First-principles data

Task: estimate the r²SCAN+rVV10 result for Nb₅RhTe₁₂ [No. 12].
Answer: N(EF) 0.44 per eV per atom